Crystal & Space group & Method & Result \\
\hline
VTa2N3 & P-62m & r²SCAN & modulus of rigidity 250.4 GPa; Young's modulus 604 GPa \\
RuMnTiSb & F-43m & r²SCAN & modulus of rigidity 118 GPa; Young's modulus 301 GPa \\
BeFe3Ti3Ge2 & P-62m & r²SCAN & modulus of rigidity 92.2 GPa; Young's modulus 225 GPa \\
RuTa2S4 & Pnnm & r²SCAN & modulus of rigidity 95 GPa; Young's modulus 234 GPa \\
RbC6F & P3m1 & r2SCAN+rVV10 & modulus of rigidity 61 GPa; Young's modulus 149 GPa \\
W2ThYN6 & Imm2 & r²SCAN & modulus of rigidity 124.4 GPa \\
NaKAs2Te2O12 & P-3 & r2SCAN+rVV10 & modulus of rigidity 41 GPa; Young's modulus 104 GPa \\
V3K2O8 fresnoite & - & r2SCAN+U & modulus of rigidity 19 GPa; Young's modulus 50 GPa \\
NaBF4 & P6_222 & r²SCAN & modulus of rigidity 15.4 GPa; Young's modulus 39 GPa \\
CrMoB4 & R3m & r²SCAN & modulus of rigidity 243 GPa; Young's modulus 575 GPa \\
Heusler SnZrNi2 & - & GGA-PBE & modulus of rigidity 47 GPa; Young's modulus 126 GPa \\
SnIn3AgP4 & R3m & r2SCAN+rVV10 & modulus of rigidity 28 GPa; Young's modulus 73 GPa \\